{"formula": "triclinic Be8Cd8Sn16BiP31", "sg": "P1", "case": "anion: P", "xc": "r²SCANh", "energy of hydrolysis to PH3 [eV per H₂O]": -2.30}